triclinic InGa₆Sb₇ (P1, triclinic) was studied in DFT-r2SCAN, where its lattice parameter along the a axis equals 4.381 angstrom, its unit-cell edge length b equals 9.787 angstrom and its c-axis lattice parameter equals 10.72 angstrom. Within DFT-r2SCAN, the (001) surface of CrIr4 (I4/m) (9.4 Å film) is found to have a D(E) averaged from about 0.2 eV below to about 0.2 eV above EF of 0.944 states/eV per atom, a spin polarization ratio near the Fermi energy of 18.78 % and a maximum site-projected spin moment of 3.454 μB.